DFT results

When In_As near the HfO2/In-terminated InAs(001) interface (1.1 Å into the InAs from interface 2, the lower cation-terminated (001) face of InAs against HfO2, at a site bonded to 4 In) is calculated with HSE (remark: one site in one model; one charge is only metastable; includes a wider rearrangement of the stack; not converged with the cell's size; its depth differs with its charge; this method missed its lab check; includes rebonding), the vertical CTL from q = +1 to q = +2 with respect to the InAs VBM is -0.21 eV, the Franck-Condon shift in the final state of the +1 → +2 charge transition is 0.76 eV and the total mass-weighted displacement, +2/+1 is 48.3 amu^½ Å.